Calculated properties

C1 Ga1 Ti3 in P2/m; r2SCAN meta-GGA; theoretical band gap: 0.00 eV
VW in Pm-3m; r2SCAN meta-GGA; theoretical band gap: 0.00 eV
In1 Rb2 Sb2 in C2/m; r2SCAN+rVV10; theoretical band gap: 0.00 eV
Na3AlH6 in P21/c; HSE06 hybrid DFT; theoretical band gap: 4.00 eV